Simulation summary

Task: estimate the r²SCAN result for the (111) surface of L12 Ni3Ge (Pm-3m) (ending in Ni3Ge over Ni3Ge).
Answer: outward relaxation of surface Ni atoms relative to the slab center -0.05 Å and outward relaxation of surface Ge atoms relative to the slab center 0.10 Å

Q: What does r²SCAN give for orthorhombic InZn3Sr3(001) surface (Cmcm) (half a plane of SrZn termination above Sr)?
A: The vacuum work function is 2.9 eV.